First-principles data

According to RPBE//r2SCAN+rVV10, the etch reaction LaCl3(s) + 3 CH3OH(g) → La(OCH3)3(g) + 3 HCl(g) of bulk crystalline LaCl3 (space group P63/m) (remark: only r2SCAN+rVV10 has a lab check's verdict) has an overall reaction energy per atom removed of 3.22 eV.
According to HSE06//r2SCAN+rVV10, α-quartz SiO2(10-10) with 7.6 vicinal silanols per nm², after replacing 5.3 OH per nm² by Cl (1.31 nm² cell) has a valence band maximum of the slab's upper half relative to vacuum of -8.86 eV and an E_CBM − E_vac for the slab's top half of -1.26 eV.
At the r2SCAN molecular dynamics level, one impact of a neutral 25 eV Ne atom on Si(100)-(2×1), with one F on each dimer atom (incident along the normal, aimed at a point 0.1 Å from the highest Si atom, on a line that passes 0.59 Å from F 1.5 Å above the top and 0.10 Å from Si at the top, slab at 0 K, depths below the host's highest atom, negative above it) (remark: one trajectory, not a mean) shows a total kinetic energy of the slab atoms after 32.2 fs of 15.30 eV, a total kinetic energy of the slab atoms after 48 fs of 17.00 eV, a total kinetic energy of the slab atoms after 81 fs of 11.81 eV, a total kinetic energy of the slab atoms after 97.9 fs of 10.49 eV, a total kinetic energy of the slab atoms after 119.4 fs of 7.10 eV and a total kinetic energy of the slab atoms after 158.4 fs of 5.21 eV.
At the r2SCAN+rVV10 level, initially bare Rh(111), after adsorbing 4.0 Br per nm² (0.75 nm² cell) (remark: from a provisional projection; r2SCAN+rVV10's magnetism here may be an artefact) shows an average ICOHP(Br–Rh) (added Br at fcc site, bound to 3 Rh) of -1.73 eV and an avg. Br-Rh ICOBI bond order (fcc hollow, added Br bonded to 3 Rh) of 0.27.
According to DFT (PBEsol), the band of the twist of NH2 bonded to two Hf (mixed with the wag of NH2 bonded to two Hf; one mode per cell) at the reacting site before the step N-H* + SiMe3(NMe2) → N-SiMe3* + HNMe2 on monoclinic HfO2(001) surface after amination, with 3.8 bridging NH2 per nm² and 3.8 bridging OH per nm² (1.1 nm² surface cell) (remark: not checked against measurements; less sure, as it couples to atoms that were held) has an IR band intensity per simulation cell (electric field along the surface normal) of 0.1 km/mol.
According to DFT (PBEsol), a single Bi adatom on bare W-terminated WC(0001) (not reacted with the substrate) (remark: the same calculation in r2SCAN+rVV10 missed its lab check) has an energy released on adsorbing a free atom from vacuum (positive if exothermic) of 4.43 eV.
At the r2SCAN+rVV10 level, a 3-atom Re cluster on monolayer WS2 (lowest form found, unreacted with the surface) (remark: this method missed its lab check; rests on an intact structure that is metastable against reacting with the surface) shows a formation energy per atom relative to the bulk metal of 4.38 eV and an energy released per atom on forming the adsorbed cluster from free gas-phase atoms (positive if exothermic) of 3.58 eV.
At the r2SCAN+rVV10 level, AlN:In,Lu (8.33 and 8.33 cat%, respectively), layered hexagonal structure with the layers fixed flat (cell and ions relaxed to zero stress, single Al40In4Lu4N48 SQS cell) (remark: not checked against measurements) shows an a-axis lattice constant of 3.373 angstrom and a c of 4.305 angstrom.
At the HISS level, Co on La's site in hexagonal La2O3 (space group P-3m1) (net spin 4 μB at charge 0 and 3 μB at charge -1) (remark: such barriers missed their lab check, and real ones can be far lower) shows a classical barrier to electron trapping by the defect in charge state 0, from configuration-coordinate curves of 1.01 eV and a Marcus electron-capture barrier, q = 0 of 0.85 eV.
At the HSE06 ΔSCF on r2SCAN+rVV10 geometries level, an N atom (in a molecule with no bond to the surface; bonded to 2 H and C; accepting an H bond from N, donating 2 H bonds to N) of intact adsorbed aniline on amorphous Si3N4 (NH2: 4.3 nm⁻², NH: 4.3 nm⁻²) (adsorbed at an areal density of 0.86/nm²) (remark: its lab check passed, but had no case like this; one small patch, and a learned potential made the glass; the surface is metastable, as it has a lower form) shows a N 1s binding energy (referenced to the vacuum level of the adsorbate-free surface, calibrated to one measured line) of 402.84 eV and a ΔEB(N 1s) relative to the substrate line of 1.77 eV.
At the PBEsol on r2SCAN geometries level, gallium diffusion via vacancies in MoP (molybdenum monophosphide) (space group P-6m2) (P-site substitutional–vacancy pair, vacancy also on the P site) (remark: the same calculation in r2SCAN missed its lab check) shows a diffusion activation energy at constant vacancy concentration of 1.92 eV.
At the r2SCAN-D4/SMD//B3LYP-D4 level, the aqueous cleavage of the Si-H bond of SiH(OH)2-H by F⁻ (3 further explicit waters, etchant at 1 mol/L, an alternative to the lowest path found, associative path) (remark: this method missed its lab check) shows a ΔG‡(25 °C, largest rise from reactants or any earlier minimum) of 52.5 kJ mol⁻¹.